## Na$_{13}$Nb$_4$O$_{17}$ (No. 2), element: O, face: (1 1 1)
DFT (r2SCAN) results
E$_f$(V_O) at the surface: -0.23 eV

## Tl$_2$WO$_6$ (No. 13), element: O
r2SCAN+U results
E$_f$(V_O) at the surface: 0.57 eV

## SrMn$_3$(P$_2$O$_7$)$_2$ (No. 14)
r2SCAN+U results
E$_f$(V_O) at the surface: 3.89 eV

## LiSm2FeO6 (P21/c), element: O, face: (1 0 1)
r2SCAN+U results
E$_f$(V_O) at the surface: 0.80 eV